Experimentally, unstrained Ta3AlC2 (MAX phase, P63/mmc) has a = 3.09, c = 19.15 Å. Experimentally, unstrained Ta3AlC2 (P63/mmc) has a density of 12.2 g/cm³ (theoretical density from lattice parameters). Within DFT (PBE), Ta3AlC2 [P63/mmc] (-1.5% biaxial strain in the (0001) plane) is found to have a lattice constant a of 3.055 Å, a lattice constant c of 19.47 Å, a density of 12.54 g/cm³, a mean distance to the nearest neighbour of 2.299 Å, a shortest distance from Ta to its first shell of neighbours of 2.181 Å and a longest distance from Ta to its first shell of neighbours of 2.208 Å.
Within DFT (PBEsol), Be3CdS3Se [R3m] (at the lattice parameters of Be3ZnS3Se) is found to have a mean electron mass of 0.38 electron masses.